Benchmark for 51R-SiC (R3m)

### Density
| source | value | notes |
|---|---|---|
| expt. | 3.218 g/cm³ | 51R, 300 K |
| r2SCAN | 3.222 g/cm³ | calculated |
| PBEsol | 3.221 g/cm³ | calculated |
| PBE | 3.172 g/cm³ | calculated |